Calculated properties

| Formula | Symmetry | Case | Theory | Remark | Result |
|---|---|---|---|---|---|
| ZrGe<sub>5</sub>N<sub>8</sub> | #82 | - | WC | doubtful: it includes the strain energy of another functional's geometry | heat of formation -0.24 eV per atom |
| Sr<sub>6</sub>GeN<sub>2</sub> | #12 | - | PET-OMat-S (machine-learned potential) | - | atomic volume 32.0 Å³ per atom |
| RhAuIn4 | P4/mmm | (101) surface, 7.4 Å film | BEEF-vdW | - | work function 4.24 eV |
| Co<sub>5</sub>Si<sub>3</sub> | #65 | - | DFT (PBEsol) | - | density 7.675 g/cm³; avg. NN distance r<sub>NN</sub> 2.326 Å; lattice constant a 6.307 Å; b-axis length 7.254 Å; unit-cell edge length c 3.584 Å; mean interatomic distance between cobalt and its 8 nearest neighbouring atoms 2.402 Å |
| CrRh<sub>4</sub>Ga<sub>3</sub> | #166 | neutral Rh monovacancy (V<sub>Rh</sub>) (14-fold site), 32-atom supercell | r2SCAN meta-GGA | - | DOS within ~0.4 eV of E<sub>F</sub> 0.465 states/eV per atom; spin polarization ratio near the Fermi energy 46.03 %; total spin magnetic moment of the cell 14.57 Bohr magnetons; max. atomic spin moment m<sub>s</sub> 3.446 Bohr magnetons |
| CaScHf<sub>2</sub>N<sub>4</sub> | #74 | (110) slab, 11.4 Å thick | r2SCAN+D3(BJ)-ATM | - | work function 1.88 eV |
| TiRh<sub>2</sub>Sn | #71 | - | LDA (VWN) | - | DOS within ~0.4 eV of E<sub>F</sub> 0.648 states/eV per atom |
| CaGa<sub>4</sub> | #12 | (010) slab, 6.1 Å thick | DFT (PBEsol) | - | DOS within ~0.2 eV of E<sub>F</sub> 0.481 states/eV per atom |
| Ti<sub>4</sub>CoAg | #123 | (110) slab, 8.3 Å thick | r2SCAN meta-GGA | - | net magnetization 0.38 μB per atom |
| Ca<sub>2</sub>ZrSnP<sub>2</sub>N<sub>2</sub> | #10 | - | MACE-MPA-0 (machine-learned potential) | - | Debye temperature from elastic constants 452.4 K |
| LaTl5Te4 | C2/m | (100) surface, 9.9 Å film | DFT (PBEsol) | - | theoretical band-gap energy 1.09 eV |
| Mg<sub>2</sub>SiO<sub>4</sub> | #36 | Mn-on-Mg substitution (Mn<sub>Mg</sub>) (6-fold site), sublattice concentration 1/12 | vdW-DF-cx | - | total spin magnetic moment of the cell 5 Bohr magnetons; max. atomic spin moment m<sub>s</sub> 4.442 Bohr magnetons |
| W3VS4Se4 | Cm | neutral S-on-Se antisite (site 4 of 4), 24-atom cell, from the pure elements | rVV10 | - | formation energy E<sub>f</sub> -0.63 eV |
| NbIr<sub>3</sub> | #221 | Co-on-Ir substitution (Co<sub>Ir</sub>), doped with 16.7% cobalt | HSE06 hybrid DFT | - | DOS within ~0.4 eV of E<sub>F</sub> 0.289 states/eV per atom |
| wurtzite InAs | #186 | Hg-on-In substitution (Hg<sub>In</sub>), sublattice concentration 1/18 | r2SCAN+SOC | doubtful: it includes the strain energy of another functional's geometry | energy of substitution 1.41 eV |
| Y<sub>5</sub>SbBi<sub>4</sub> | #71 | - | DFT (PBEsol) | - | DOS within ~0.4 eV of E<sub>F</sub> 0.182 states/eV per atom |
| Ba<sub>4</sub>Mg<sub>2</sub>AsO<sub>5</sub> | #1 | middle pair | DFT (PBEsol) | doubtful | energy of the pair relative to the two isolated defects -2.244 eV |
| CsGaSe<sub>2</sub> | #15 | - | HISS | - | theoretical direct band gap 3.903 eV |
| CoPt<sub>4</sub> | #139 | neutral Co monovacancy (V<sub>Co</sub>), 25-atom supercell | r2SCAN meta-GGA | - | DOS within ~0.4 eV of E<sub>F</sub> 1.093 states/eV per atom; spin polarization ratio near the Fermi energy -20.44 %; total spin magnetic moment of the cell 14.51 Bohr magnetons; max. atomic spin moment m<sub>s</sub> 2.268 Bohr magnetons |
| MgYPt<sub>2</sub> | - | film, in (110) orientation,, ~7 Å thick, outermost Mg replaced by Al | r2SCAN meta-GGA | - | DOS within ~0.2 eV of E<sub>F</sub> 0.310 states/eV per atom |
| PbVAsO<sub>6</sub> | #149 | neutral interstitial Li (Li<sub>i</sub>), relative to the pure elements, supercell of 27 atoms | HSE06 hybrid DFT | doubtful: it includes the strain energy of another functional's geometry | formation energy E<sub>f</sub> -2.44 eV |
| Pd<sub>2</sub>Au<sub>3</sub>Sn<sub>2</sub> | #12 | (010) slab, 8.7 Å thick | r2SCAN meta-GGA | - | work function 4.66 eV |
| Y<sub>3</sub>Ni<sub>2</sub>Si<sub>2</sub> | #71 | (100) slab, 4.0 Å thick | DFT (PBEsol) | - | theoretical band-gap energy 0.00 eV |
| LiLa2TaO6 | R-3 | (11-20) surface, 5.7 Å film | HISS+SOC | - | theoretical band-gap energy 5.60 eV |
| SnGeS<sub>2</sub>Se<sub>2</sub> | #156 | P-on-Se substitution (P<sub>Se</sub>) (next to 3 Ge), sublattice concentration 1/8 | LC-ωPBE | - | total spin magnetic moment of the cell 1 Bohr magnetons; max. atomic spin moment m<sub>s</sub> 0.331 Bohr magnetons |
| MnFe5PtCo | Amm2 | - | r2SCAN meta-GGA | - | DOS within ~0.4 eV of E<sub>F</sub> 0.533 states/eV per atom; spin polarization ratio near the Fermi energy -46.95 %; max. atomic spin moment m<sub>s</sub> 3.541 Bohr magnetons |
| Na<sub>6</sub>OTe<sub>2</sub> | #164 | - | HSE06 hybrid DFT | - | heat of formation -1.08 eV per atom |
| Au<sub>2</sub>ZnAt<sub>4</sub> | #121 | - | HSEsol | - | theoretical band-gap energy 0.89 eV |
| Rb<sub>3</sub>K<sub>2</sub>AgSb<sub>2</sub> | #166 | - | sX-LDA | - | theoretical band-gap energy 0.87 eV |
| PdCu<sub>5</sub>Zn<sub>6</sub> | #65 | - | DFT (PBEsol) | - | DOS within ~0.4 eV of E<sub>F</sub> 0.277 states/eV per atom |
| VCuAl | #107 | neutral vanadium monovacancy (v<sub>V</sub>), 27-atom supercell | HSE06 hybrid DFT | - | DOS within ~0.4 eV of E<sub>F</sub> 0.287 states/eV per atom |
| Ti<sub>2</sub>Nb<sub>2</sub>In | - | film, in (010) orientation,, roughly 11 angstroms thick, using the ordered phase's crystallographic axes, outermost indium atoms replaced by tin | DFT (PBEsol) | - | work function 4.25 eV |